## cubic InN (F-43m)
PET-OMat-S (machine-learned potential) results
E − EWZ: 4.96 meV/atom

## rhombohedral GeTe
PBEsol results
a-axis length: 4.162 Å
unit cell dimension c: 10.47 Å
volumetric mass density: 6.351 g/cm³
mean nearest-neighbour distance: 2.833 Å
shortest Ge–X distance (X in the first shell): 2.833 Å
distance from Ge to its farthest first-shell neighbor: 3.120 Å
experiment: a = 4.164, c = 10.69 Å (rhombohedral, 298 K, hexagonal axes), density = 6.29 g/cm³ (rhombohedral, low-temperature, x-ray density)

## cubic Na3GaF6 (Fm-3m), constrained to the Na3InF6 lattice
AM05 results
remark: doubtful
reciprocal of the direction-averaged inverse hole effective mass: 4.023 mₑ

## tetragonal KLaSn2O6 (P4/mmm), initial symmetry: Cm (No. 8)
r2SCAN+rVV10 results
remark: doubtful: it includes the strain energy of another functional's geometry
ΔHf: -2.48 eV per atom

## TaWSe2Te2 (P3m1)
PBEsol results
remark: doubtful
electronic density of states near the Fermi level (within about 0.4 eV): 0.463 states/eV per atom

## orthorhombic AgCuS (Cmcm)
PBE results
lowest optical phonon frequency at Γ (imaginary shown as negative): 38.90 cm^-1

## trigonal Ge2Si5C5 (P3m1), external pressure of 2 GPa
rev-vdW-DF2 results
theoretical VBM–CBM gap: 0.00 eV

## trigonal Cu2ClI (P3m1)
PET-MAD-S 1.6 (machine-learned potential) results
ΔHf: -0.39 eV per atom